Simulation summary

According to r²SCAN+rVV10, Tl5In(PO4)2 (space group P1) has a formation energy of -1.70 eV atom⁻¹.
According to r2SCAN, ZrCoP2 (space group P4/nmm) has a formation energy of -0.97 eV atom⁻¹.
At the r2SCAN level, YBi(BO3)2 (space group R32, No. 155) shows a formation energy of -2.63 eV atom⁻¹.
At the r2SCAN level, Cs2K7O3I3 (space group P4/mmm, No. 123) shows a formation energy of -1.39 eV atom⁻¹.
At the r2SCAN level, rhombohedral K2Sn2O3 shows a formation energy of -1.58 eV atom⁻¹.
According to r2SCAN, RbSbO2 (space group C2/c, No. 15) has a formation energy of -1.63 eV atom⁻¹.
At the PBEsol level, LiCuSn2 (space group P4/mmm, No. 123) shows a formation energy of -0.10 eV atom⁻¹.
At the r2SCAN level, SrZn2 (space group P63/mmc, No. 194) shows a formation energy of -0.20 eV atom⁻¹.
According to r2SCAN, LaTc4Ge2 (space group Cmmm) has a formation energy of -0.46 eV atom⁻¹.
According to r2SCAN, LiRh2Zn (space group Fm-3m, No. 225) has a formation energy of -0.20 eV atom⁻¹.
At the rev-vdW-DF2 level, OF2 (oxygen difluoride) (space group Pnma, No. 62) shows a formation energy of -0.04 eV atom⁻¹.
According to r2SCAN, Pb3In2Se6 (space group C2/m, No. 12) has a formation energy of -0.61 eV atom⁻¹.
According to r2SCAN, LiMoB4 (space group P6/mmm) has a formation energy of -0.34 eV atom⁻¹.
According to r2SCAN, BaIn2Al2 (space group I4/mmm, No. 139) has a formation energy of -0.39 eV atom⁻¹.
According to r²SCAN+rVV10, Sc2HfSe4 (space group P2/m, No. 10) has a formation energy of -1.75 eV atom⁻¹.
According to r²SCAN+rVV10, SrGaSi (space group P-6m2, No. 187) has a formation energy of -0.57 eV atom⁻¹.
At the r²SCAN+rVV10 level, SnCl3 (space group P312, No. 149) shows a formation energy of -1.18 eV atom⁻¹.
According to r²SCAN+rVV10, Ba3Zr2Te3S4 (space group I4/mmm, No. 139) has a formation energy of -1.97 eV atom⁻¹.
At the r2SCAN level, Ge2TaSe4 (space group P3m1, No. 156) shows a formation energy of -0.49 eV atom⁻¹.
At the HSE06 level, CuGa3As2Se2 (space group P-4m2, No. 115) shows a formation energy of -0.53 eV atom⁻¹.
At the HSE06 level, BiInTe2 (space group R-3m, No. 166) shows a formation energy of -0.28 eV atom⁻¹.
At the r²SCAN+rVV10 level, Cd3PI3 (space group Pmm2, No. 25) shows a formation energy of -0.50 eV atom⁻¹.
According to rev-vdW-DF2, HgO (mercuric oxide) (space group C2/c, No. 15) has a formation energy of -0.39 eV atom⁻¹. As measured, HgO (yellow, Pnma) has a formation enthalpy of -0.4675 eV/atom (298 K).
According to r2SCAN, ThMo2O8 (thorium molybdate) (space group I4/m, No. 87) has a formation energy of -2.69 eV atom⁻¹. When ThMo2O8 (phase not stated) is measured, the formation enthalpy is -2742.2 kJ/mol (298.15 K, solution calorimetry).
At the PBEsol level, Ba2DySbO6 (space group Fm-3m, No. 225) shows a formation energy of -2.77 eV atom⁻¹.
According to r2SCAN, Ba3Ga3VSi2O14 (space group P321) has a formation energy of -2.79 eV atom⁻¹.
At the r²SCAN+rVV10 level, Cu5AuTa2Se8 (space group P-42m) shows a formation energy of -0.53 eV atom⁻¹.
According to r2SCAN, CsRbSnO3 (space group C2/c, No. 15) has a formation energy of -1.75 eV atom⁻¹.
According to r2SCAN, Ti3Nb2Si3C (space group P63/mcm, No. 193) has a formation energy of -0.82 eV atom⁻¹.
At the r2SCAN level, LaTh2BiSb2 (space group P-3m1) shows a formation energy of -1.14 eV atom⁻¹.
According to r2SCAN, CsGeI3 (cesium germanium iodide) (space group R3m, No. 160) has a formation energy of -0.94 eV atom⁻¹.
At the r2SCAN level, Cr3Si-type Nb3Os shows a formation energy of -0.31 eV atom⁻¹.